β-Si3N4(0001) with NH2 and NH coverages of 6.0 and 6.0 nm⁻², etch step (*N)2(*NH)Si(SH) + HCl(g) → (*N)2(*NH)SiCl + H2S(g) (HCl replacing SH), computational cell spanning 1.50 nm² in the surface plane / r2SCAN+rVV10 / bond length d_Si–Cl in the product for the bond formed in the reaction: 2.10 Å